{"formula": "ordered GaTe0.5Se0.5", "sg": "P3m1, #156", "case": "2D form, 1 layer thick", "xc": "PBEsol+D3(BJ)", "remark": "doubtful", "electron affinity [eV]": 3.7}
{"formula": "zirconium titanium sulfide Zr2TiS6", "sg": "C2/m, #12", "case": "2D form, 2-layer-thick film", "xc": "rVV10", "electron affinity [eV]": 5.8}
{"formula": "Cu2SiSSe2", "sg": "Cmc21", "case": "(100) surface, 17.0 Å film", "xc": "LDA", "electron affinity [eV]": 3.8}
{"formula": "potassium zinc phosphide KZnP", "sg": "P-6m2, #187", "case": "(11-20) facet, 8.1 Å thick film", "xc": "r²SCAN", "electron affinity [eV]": 2.1}
{"formula": "(11-20)-oriented ordered Cd0.2Hg0.4Zn0.4S surface", "sg": "R3m, #160", "case": "6.0 Å thick film", "xc": "HSE06", "electron affinity [eV]": 4.0}
{"formula": "BSe (boron monoselenide)", "sg": "R3m, #160", "case": "2D form, 2-layer-thick film", "xc": "rev-vdW-DF2", "electron affinity [eV]": 3.3}
{"formula": "Mg2SiO4", "sg": "Fddd", "case": "(010) surface, 11.6 Å film", "xc": "r²SCAN", "electron affinity [eV]": 3.2}
{"formula": "Hf2ZrS4Te2", "sg": "C2/m, #12", "case": "2D form, 2-layer-thick film", "xc": "r2SCAN+D3(BJ)", "electron affinity [eV]": 5.0}
{"formula": "Sr2HfS4", "sg": "Pbam", "case": "(100) surface, 10.9 Å film", "xc": "r²SCAN", "electron affinity [eV]": 3.4}
{"formula": "calcium silver fluoride CaAgF4", "sg": "I41/a, #88", "case": "(110) facet, 8.1 Å thick film", "xc": "HSE06", "electron affinity [eV]": 7.6}
{"formula": "AgHS", "sg": "Aem2", "case": "sheet, 2 layers", "xc": "rVV10", "electron affinity [eV]": 3.6}
{"formula": "SbSeCl", "case": "2D form", "xc": "PBEsol", "remark": "doubtful", "electron affinity [eV]": 4.5}